First-principles data

Crystal & Space group & Case & Method & Conduction-band effective mass [m_0] \\
\hline
rhombohedral GaIn$_3$P$_4$ & No. 160 & biaxial ε$_∥$ = -0.8%, (0001) plane & LAK & 0.15 \\